r²SCAN+rVV10 gives Fe substituting for Sc (site 2 of 2) in Sc2PbZrO6 (R3) (1 in 8) a total magnetic moment per cell of 5 μB and a largest single-site spin moment (m_max) of 4.038 μB.

DFT-r2SCAN predicts that the (001) surface plane of Ag₂Zn₃Ga₂ (C2/m) (13.0 Å slab) has a DOS near E_F (about ±0.2 eV) of 0.246 states/eV per atom.

r²SCAN+D3(BJ) gives Zr₂TaSe₅Te (Cm) a mean Se–neighbor distance (3 nearest neighbors) of 2.653 angstrom.

rev-vdW-DF2 gives Ba2Cu3O5 (Cmmm) a DOS near E_F (about ±0.4 eV) of 0.296 states/eV per atom.